Simulation summary

PBEsol run on AlPdY4Zn2, (10-10)-oriented film, approx. thickness: 7 Å, orientation: {211} (parent cubic basis), substitution: In for outermost Al finished: workfunction = 3.3 eV
vdW-DF run on (1 1 0) CaGaInLa surface (F-43m), 5.3 Å thick layer finished: workfunction = 2.7 eV
HSE06 run on (0 0 1) Co2Rh surface (P4/nmm), 10.4 Å thick layer finished: workfunction = 4.5 eV
PBEsol run on (11-20) InNiO3 surface (R3c), 10.4 Å thick layer finished: workfunction = 5.8 eV
LDA run on zinc indium selenide (P3m1), two-dimensional (2D) nanosheet, 1 monolayer (remark: doubtful) finished: workfunction = 6.5 eV
r²SCAN run on (11-20) Ba2NiPt surface (R3m), 8.6 Å thick layer (remark: doubtful) finished: workfunction = 2.4 eV
rMS-RPBEl run on Ag2AlTi, (110)-oriented film, thickness ≈ 8 Å finished: workfunction = 4.1 eV
r²SCAN run on (1 0 0) RuZn3 surface (I4/mmm), 9.3 Å thick layer finished: workfunction = 4.5 eV
PBEsol run on (1 0 0) InPd surface (C2/m), 6.6 Å thick layer finished: workfunction = 4.3 eV
HSE06 run on Pd2ZnIn (Fm-3m), (110) surface, 8.9 Å film finished: workfunction = 4.7 eV
r2SCAN+SOC run on (1 1 0) InPtZr surface (F-43m), 6.7 Å thick layer finished: workfunction = 3.9 eV
r2SCAN+rVV10+SOC run on (1 0 1) CaNi4Sn2 surface (I4/mcm), 5.4 Å thick layer finished: workfunction = 3.8 eV
optB88-vdW run on In4LaRu, (001)-oriented film, film thickness ~15 Å, plane indexed on the ordered lattice, Al replacing the outermost In atoms finished: workfunction = 3.4 eV
r2SCAN+SOC run on (1 0 0) Ta4W surface (I4/m), 7.3 Å thick layer finished: workfunction = 4.1 eV
HSE06 run on (1 0 0) paramontroseite vanadium(IV) oxide surface (Pnma), 13.9 Å thick layer finished: workfunction = 6.9 eV; vs expt.: VO2 (P21/c): work function 4.81 eV
HSE12s run on NbPd2, (110)-oriented film, approximately 9 Å thick, with Hf on the outermost Nb sites finished: workfunction = 4.2 eV
PBEsol run on SrPtO3 (R-3), (11-20) surface, 5.5 Å film finished: workfunction = 4.5 eV
PBEsol run on (1 0 0) Mo3Ta surface (C2/m), 4.7 Å thick layer finished: workfunction = 4.1 eV
r²SCAN run on Mg4TiPt5 (P4/mmm), (110) surface, 6.2 Å film finished: workfunction = 4.2 eV
HSE06 run on NbFeGe (Pnma), (010) surface, 7.6 Å film finished: workfunction = 4.4 eV
r²SCAN run on Nb5Mo3 (P4/mmm), (110) surface, 11.3 Å film finished: workfunction = 4.5 eV
BEEF-vdW run on (1 0 0) HfMgZn surface (P4/nmm), 9.6 Å thick layer finished: workfunction = 3.8 eV
rev-vdW-DF2 run on (0 1 0) MoTa3 surface (P2_1/m), 9.2 Å thick layer finished: workfunction = 5.0 eV
rMS-RPBEl run on (1 0 0) Pd3Ta surface (Pmmn), 9.1 Å thick layer finished: workfunction = 4.6 eV
v2-sregTM run on (0 1 0) Sn2SrZn2 surface (P2_1/m), 9.0 Å thick layer finished: workfunction = 3.9 eV
r²SCAN run on (0 0 1) Ag2Au5Pd2 surface (C2/m), 8.1 Å thick layer finished: workfunction = 4.8 eV
HSE06 run on (10-10) NiPdSn2 surface (P-3m1), 3.5 Å thick layer finished: workfunction = 4.4 eV
r²SCAN run on (1 0 0) NbZr2 surface (P4/nmm), 8.3 Å thick layer finished: workfunction = 3.2 eV
r2SCAN+D3(BJ)-ATM run on WPd2Ag (P4/mmm), (110) surface, 5.9 Å film finished: workfunction = 4.6 eV
HSE12s run on (10-10) Ag2CrO2 surface (P-3m1), 5.0 Å thick layer (remark: doubtful: this k-mesh is coarse for a metal) finished: workfunction = 5.1 eV
TASK run on (1 1 0) NbRuTaW surface (F-43m), 9.0 Å thick layer finished: workfunction = 4.3 eV
PBEsol run on (1 0 0) Ir2Pt surface (I4/mmm), 5.5 Å thick layer finished: workfunction = 5.2 eV